Q: What does RPBE//r²SCAN+rVV10 give for the reaction NH2(surface) + HBr(g) → Br(surface) + NH3(g) on β-Si3N4(0001) with 6.0 NH2 and 6.0 NH per nm², after replacing 6.0 NH2 per nm² by Br (1.50 nm² cell) (remark: not checked against measurements)?
A: The cumulative average reaction energy up to this coverage, starting from zero is -0.26 eV and the average reaction energy from 4.0 per nm² to this coverage is -0.11 eV.

Q: What does RPBE//r²SCAN+rVV10 give for the reaction 1/2 F2(g) → F(surface) on Ir(111) + 11.8 F/nm² (adsorbed on the bare surface) (0.76 nm² supercell) (remark: r2SCAN+rVV10 missed its lab check)?
A: The cumulative average reaction energy up to this coverage, starting from zero is -2.05 eV and the average reaction energy from 7.9 per nm² to this coverage is -1.97 eV.